Crystal; Case; Theory; Remark; Result
bare Co(0001); "surface Co atom (bonded to H and 9 Co; level with the adsorbate-free surface's top heavy atom; one of 6 alike) beside reacted GeH4 (split into GeH (on Co) and 3 × H (on Co)), coverage 1.19 per nm²"; r2SCAN on r2SCAN+rVV10 geometries; other products may be lower; "initial-state Bader charge of Co (no core hole) 0.07 e; Bader atomic charge q(Co) in the core-hole final state, hole charge counted -0.05 e; m_spin at the Co site (ground state) 1.84 μB; local spin magnetic moment on Co in the core-hole state 0.47 μB"
bare CoSi2(111), ending in a Si-Co-Si trilayer; "surface Co atom (bonded to 7 Si, and to Si of the adsorbate; 0.4 Å below the adsorbate-free surface's top heavy atom) beside reacted SiMe2Cl2 (split into C2H6ClSi (on Co) and Cl (on Co and Si)), coverage 0.91 per nm²"; r2SCAN on r2SCAN+rVV10 geometries; other products may be lower; "initial-state Bader charge of Co (no core hole) -1.10 e; Bader atomic charge q(Co) in the core-hole final state, hole charge counted -0.80 e"